First-principles data

PBEsol ΔSCF on r2SCAN+rVV10 geometries gives an F atom (in F2N; bonded to N; one of 2 alike) of reacted NF3 (split into CH3F2N (with CH3 from the slab, with no bond to the surface) and F (on Si)) on amorphous SiO<sub>2</sub> with 4.1 Si-CH<sub>3</sub> groups/nm² (surface coverage 0.69 nm⁻²) (remark: its lab check passed, but had no case like this; one small patch, and a learned potential made the glass; other products may be lower) a core-level F 1s binding energy (from the vacuum level of the adsorbate-free surface, calibrated to one measured line) of 692.48 eV. PBEsol ΔSCF on r2SCAN+rVV10 geometries predicts that an F atom (in F3Sn; bonded to Sn; accepting an H bond from O; one of 3 alike) of reacted SnF4 (split into F3HOSn (with OH from the slab, on O) and F (on Al)) on hydroxylated α-Al<sub>2</sub>O<sub>3</sub>(0001) (15.3 bridging OH/nm²) (surface coverage 0.73 nm⁻²) (remark: its lab check passed, but had no case like this; other products may be lower) has a core-level F 1s binding energy (from the vacuum level of the adsorbate-free surface, calibrated to one measured line) of 689.34 eV. HSE06 ΔSCF on r2SCAN+rVV10 geometries gives an F atom (bonded to 2 Hf of the surface) of reacted ClF3 (split into ClF (with no bond to the surface) and 2 × F (on Hf)) on amorphous HfO<sub>2</sub> with 6.7 OH groups/nm² (surface coverage 0.84 nm⁻²) (remark: its lab check passed, but had no case like this; one small patch, and a learned potential made the glass; other products may be lower) a core-level F 1s binding energy (from the vacuum level of the adsorbate-free surface, calibrated to one measured line) of 688.84 eV.